Simulation summary

compound; case; method; remark; ⁶⁹Ga isotropic hyperfine coupling [MHz]; Ga-69 dipolar hyperfine constant A_dip (A∥ = A_iso + 2A_dip) [MHz]
alpha-gallium(III) nitride; Fe at the Ga position, charge -1, spin 2, about Cs symmetry, nucleus: Ga with 4 N at 1.90 to 1.96 Å, 3.19 Å from the atom with the most spin, mean of 2 alike; r²SCAN on HSE06 geometries; "the isotropic part lacks core polarization; in a test radical the isotropic part was over 25% off the all-electron value"; 2.07; 0.47